{"formula": "K2AuAgO4", "sg": "Amm2", "case": "(010) surface plane, slab thickness = 8.6 Å", "xc": "HSE06", "mean distance to the nearest neighbour [Å]": 2.140, "distance between the film's outermost nuclei [Å]": 6.487, "shortest distance between two atoms [Å]": 1.975}
{"formula": "LaGa4Al", "sg": "Cmcm", "case": "(110) surface plane, slab thickness = 4.3 Å", "xc": "r2SCAN", "mean distance to the nearest neighbour [Å]": 2.625, "distance between the film's outermost nuclei [Å]": 2.852, "shortest distance between two atoms [Å]": 2.445}
{"formula": "ordered Hf0.5Ti0.5Ni", "sg": "R-3m", "case": "(11-20) surface plane, slab thickness = 4.1 Å", "xc": "r2SCAN", "mean distance to the nearest neighbour [Å]": 2.367, "distance between the film's outermost nuclei [Å]": 2.388, "shortest distance between two atoms [Å]": 2.346}
{"formula": "VNi5", "case": "(110)-oriented film, roughly 9 Å in thickness, a {311} face of the cubic parent, outermost nickel substituted with copper", "xc": "PBEsol", "mean distance to the nearest neighbour [Å]": 2.382, "height between the outermost atoms [Å]": 8.413, "distance from a replaced site to the nearest atom of the rest of the film [Å]": 2.422}